With vdW-DF3-opt1, we obtain for LaCuGe in P-6m2 a wavenumber of the lowest-lying optical phonon at the Brillouin zone centre (negative if imaginary) of 95.58 cm^-1.